Computed values

* MgHgSi2As4 (space group Aem2): HSE06 hybrid DFT (remark: doubtful: it includes the strain energy of another functional's geometry) energy relative to the ordered I-4 structure 44.26 meV atom⁻¹
* monoclinic ClSTi (space group C2/m, no. 12): r2SCAN+rVV10 K0 34 GPa
* tetragonal Pd5TaZn4 (space group P4/mmm, no. 123): MACE-MPA-0 (machine-learned potential) K0 144 GPa
* Cu3BrI2 (space group Imm2): r2SCAN meta-GGA (remark: without LO-TO splitting) highest phonon wavenumber at q = 0 (without LO–TO splitting) 156 cm⁻¹